Simulation summary

Within r²SCAN molecular dynamics, a recoiling Si atom in Si2N2O (sinoite structure, axes c < b < a, bonded to 3 N and 1 O, 200-atom cell at 0 K, kicked about 3° off [010], 31° from pointing at a bonded neighbour, on a line that passes 0.9 Å from the N atom 1.5 Å ahead, one trajectory after a recoil of 51.4 eV) is found to have a kinetic energy of the struck atom (at 3.6 fs) of 40.28 eV, a kinetic energy of the struck atom (at 4.84 fs) of 33.10 eV, a kinetic energy of the struck atom (at 7.62 fs) of 25.56 eV, a kinetic energy of the struck atom (at 10.89 fs) of 21.41 eV, a kinetic energy of the struck atom (at 16.4 fs) of 16.78 eV and a kinetic energy of the struck atom (at 24.82 fs) of 13.97 eV.

Within r²SCAN molecular dynamics, the Sb primary knock-on atom (PKA) in GaSb in F-43m, cubic (bonded to 4 Ga, 144-atom cell at 0 K, kicked about 3° off [-1-1-1], 3° from pointing at a bonded neighbour, on a line that passes 0.1 Å from the Ga atom 2.6 Å ahead, one trajectory after a recoil of 8.29 eV) is found to have a kinetic energy of the struck atom (at 8.04 fs) of 7.79 eV, a kinetic energy of the struck atom (at 11.25 fs) of 7.23 eV, a kinetic energy of the struck atom (at 18.1 fs) of 5.28 eV, a kinetic energy of the struck atom (at 26.53 fs) of 2.33 eV, a kinetic energy of the struck atom (at 35.44 fs) of 0.56 eV and a kinetic energy of the struck atom (at 50.74 fs) of 0.03 eV.

Within r²SCAN molecular dynamics, a recoiling Te atom in Sb2Te3 (tetradymite structure, bonded to 6 Sb, 140-atom cell at 0 K, at r2SCAN+rVV10's lattice, kicked along [0.66 -1 0.34 -0.02], 48° from pointing at a bonded neighbour, on a line that passes 0.9 Å from the Te atom 4.2 Å ahead, one trajectory after a recoil of 15.7 eV) is found to have a kinetic energy of the struck atom (at 883.52 fs) of 0.03 eV and a kinetic energy of the struck atom (at 1326.02 fs) of 0.06 eV.

Within r²SCAN molecular dynamics, the Mo primary knock-on atom (PKA) in MoS2 (2H polytype, bonded to 6 S, 150-atom cell at 0 K, at r2SCAN+rVV10's lattice, kicked about 3° off the line of one of its bonds, away from that neighbour, 42° from pointing at a bonded neighbour, 47° from the c axis, on a line that passes 1.3 Å from the S atom 3.8 Å ahead, one trajectory after a recoil of 27.1 eV) is found to have a kinetic energy of the struck atom (at 70.64 fs) of 4.51 eV, a kinetic energy of the struck atom (at 102.08 fs) of 3.33 eV, a kinetic energy of the struck atom (at 153.01 fs) of 0.35 eV, a kinetic energy of the struck atom (at 230.19 fs) of 1.19 eV, a kinetic energy of the struck atom (at 340.29 fs) of 0.21 eV and a kinetic energy of the struck atom (at 509.79 fs) of 0.05 eV.